Computed values

InGaZnO4 (amorphous), O atom (bonded to 2 In and 2 Zn; 3.32 Å from the defect) at interstitial H (charge -1; as a hydroxyl; nearest metals Ga at 2.5 Å, Ga at 2.5 Å, Ga at 2.8 Å, Ga at 2.9 Å and In at 3.0 Å)
functional: DFT (r2SCAN)
remark: such values missed their lab check; a learned potential made the glass; metals trap two of the electrons, and in HSE06 such forms are almost never as stable as charge +1; includes a lasting rearrangement of the glass
electric quadrupole coupling constant C_Q of the O-17 nucleus: 2.16 MHz
quadrupolar asymmetry parameter η_Q: 0.80